First-principles data

Compound, Symmetry, System, Method, Remark, Result
IGZO, "P2/m, monoclinic", "defect pair of N replacing O and an O monovacancy, Ga/Zn row ordering, q = -1, O site (neighbors: 2 Ga at 1.88–2.15 Å, 2 Zn at 1.97 Å) plus O site (neighbors: 2 Ga at 1.90 Å, 2 Zn at 1.99–2.34 Å)", r²SCAN, "such values missed their lab check, which had only other elements", initial-state Ga 2p binding-energy shift from the perfect crystal (one atom 3.6 Å from the defect's centre) -0.46 eV
β-gallium oxide, -, "Hf replacing Ga, Ga site (6 × O, 1.94–2.07 Å), q = +1", r²SCAN, "such values missed their lab check, which had only other elements", "initial-state Ga 2p binding-energy shift from the perfect crystal (mean over 2 atoms 3.1 Å from the defect's centre) 0.48 eV; initial-state Ga 2p binding-energy shift from the perfect crystal (mean over 2 atoms 3.2 Å from the defect's centre) 0.42 eV; initial-state Ga 2p binding-energy shift from the perfect crystal (mean over 2 atoms 3.3 Å from the defect's centre) 0.46 eV; initial-state Ga 2p binding-energy shift from the perfect crystal (one atom 3.4 Å from the defect's centre, the lower in value of 2 sorts there) 0.35 eV; initial-state Ga 2p binding-energy shift from the perfect crystal (one atom 3.4 Å from the defect's centre, the higher in value of 2 sorts there) 0.42 eV"
CuAu-I ordered InGaAs2, "P-4m2, tetragonal", "defect pair of C replacing As and H in an interstitial position, q = 0, mostly random alloy modeled by alternating In/Ga (001) layers", r²SCAN, "such values missed their lab check, which had only other elements; one k-point can split like atoms by about 0.3 eV", initial-state Ga 2p binding-energy shift from the perfect crystal (one atom 2.2 Å from the defect's centre) -0.47 eV; initial-state In 3d binding-energy shift from the perfect crystal (mean over 2 atoms 2.4 Å from the defect's centre) -0.22 eV; initial-state Ga 2p binding-energy shift from the perfect crystal (one atom 2.9 Å from the defect's centre) 0.56 eV
wurtzite gallium nitride, "P6_3mc, hexagonal", "defect pair of As replacing N and H in an interstitial position, charge state -1", r²SCAN, "such values missed their lab check, which had only other elements", "initial-state Ga 2p binding-energy shift from the perfect crystal (one atom 0.3 Å from the defect's centre) -0.81 eV; initial-state Ga 2p binding-energy shift from the perfect crystal (mean over 2 atoms 3.1 Å from the defect's centre, the lower in value of 2 sorts there) -0.58 eV; initial-state Ga 2p binding-energy shift from the perfect crystal (one atom 3.1 Å from the defect's centre, the higher in value of 2 sorts there) -0.34 eV; initial-state Ga 2p binding-energy shift from the perfect crystal (mean over 3 atoms 3.5 Å from the defect's centre) -0.22 eV; initial-state Ga 2p binding-energy shift from the perfect crystal (one atom 4.4 Å from the defect's centre) -0.27 eV"
zincblende gallium arsenide, "F-43m, cubic", "defect pair of H in an interstitial position and H in an interstitial position, charge state 0", r²SCAN, "such values missed their lab check, which had only other elements; one k-point can split like atoms by about 0.3 eV", initial-state Ga 2p binding-energy shift from the perfect crystal (mean over 4 atoms 2.5 Å from the defect's centre) 0.04 eV; initial-state Ga 2p binding-energy shift from the perfect crystal (mean over 4 atoms 4.7 Å from the defect's centre) 0.00 eV
zincblende gallium phosphide, -, "P monovacancy, charge state -1", r²SCAN, "such values missed their lab check, which had only other elements", "initial-state Ga 2p binding-energy shift from the perfect crystal (mean over 3 atoms 2.0 Å from the defect's centre, the lower in value of 2 sorts there) 0.07 eV; initial-state Ga 2p binding-energy shift from the perfect crystal (one atom 2.0 Å from the defect's centre, the higher in value of 2 sorts there) 0.13 eV; initial-state P 2p binding-energy shift from the perfect crystal (mean over 4 atoms 3.6 Å from the defect's centre) -0.19 eV; initial-state P 2p binding-energy shift from the perfect crystal (mean over 8 atoms 3.9 Å from the defect's centre) -0.38 eV; initial-state Ga 2p binding-energy shift from the perfect crystal (mean over 4 atoms 4.6 Å from the defect's centre) -0.40 eV"